First-principles data

A-type lanthanum(III) oxide, vacancy–hafnium complex (V_La–Hf_La), charge -3, spin 1/2, about C1 symmetry, nucleus: La with 7 O at 2.33 to 2.75 Å, 6.8 Å from the atom with the most spin by DFT-HSE06 (remark: not fully relaxed; probably depends on the cell's size; the isotropic part lacks core polarization) -> isotropic hyperfine constant a_iso of ¹³⁹La 14.6 MHz, b(¹³⁹La) (A∥ = a_iso + 2b) -0.28 MHz